Sr4RhBr5 (space group C2/m, #12) by r2SCAN+rVV10 -> effective mass of electrons 0.56 m₀
AgPdCl6 (space group C2/c, #15) by r2SCAN+rVV10 -> effective mass of electrons 9.00 m₀
ordered Mg0.5Hg0.5SeO4 (space group C2/m, #12) by r²SCAN -> effective mass of electrons 0.49 m₀
CsGeP (space group P63mc) by r2SCAN+rVV10 -> effective mass of electrons 0.42 m₀